Computed values

Task: estimate the ωB97M-V/SMD//B3LYP-D4 result for the third transition state in the aqueous cleavage of the Ge-Ge bond of Ge(GeH3)(OH)2-GeH3 (a cluster model of germanium) by HF (4 further explicit waters, etchant at 1 mol/L, associative path; at this point: H transfer).
Answer: IAO charge on the central Ge atom 1.39 e and IAO partial charge of the leaving germanium atom -0.18 e

Q: What does G0W0@ωB97X-D3(BJ)//ωB97X-D3(BJ) give for gaseous InCpMe2 (name: (cyclopentadienyl)dimethylindium) (remark: not checked against measurements)?
A: The BE of occupied level 14 (levels counted from the highest, degeneracies grouped) is 26.3 eV.

Task: estimate the ωB97M-V//ωB97X-D3(BJ) result for the gas-phase dissociative ionization e⁻ + Hf(NMe2)3(OH) → Hf(NMe2)2(OH) + NMe2⁺ (rearranged) + 2 e⁻ (remark: not checked against measurements).
Answer: thermodynamic threshold (T = 0 K) 9.87 eV

Task: estimate the HSE06 result for an O vacancy with added 2 H near the interface of Hf0.5Zr0.5O2/SiO2 on Si(001) (0.1 Å into the amorphous Hf0.5Zr0.5O2 from interface 2, the first interface of SiO2 with Hf0.5Zr0.5O2) (remark: one site in one model; includes a wider rearrangement of the stack; this method missed its lab check).
Answer: ε(+2/0) − E_VBM, Si 0.23 eV